Within PBEsol ΔSCF on r2SCAN+rVV10 geometries, a surface Ru atom (bonded to 9 Ru, and to O and C of the adsorbate; 1.2 Å below the adsorbate-free surface's top heavy atom; one of 3 alike) beside intact adsorbed Cr(CO)6 on Ru(0001), with a quarter layer of O in hcp hollows (2×2) (coverage 0.99 per nm²) (remark: its lab check passed, but had no case like this; at best metastable, as a reacted form is lower) is found to have a Ru 3d5/2 core-level binding energy (CLBE, Fermi-level reference, aligned to one measured peak) of 279.86 eV and a Ru 3d5/2 core-level shift with respect to the substrate line of -0.13 eV.